Within DFT-HSE06, a Nb–Si defect pair (Nb_Hf–Si_Hf) in monoclinic hafnium oxide (total spin moment of 2 μB in the -1 charge state and 1 μB in the -2 charge state, with a metastable structure in the -2 charge state) (remark: such energies were too low in their lab check) is found to have a vertical photoionisation energy for electron release from charge state -2 of 1.17 eV.